{"formula": "monoclinic In2Al2P2BiSb", "sg": "Pm, no. 6", "case": "3/3 superlattice", "xc": "MACE-MPA-0 (machine-learned potential)", "mean atomic volume [Å³/atom]": 28}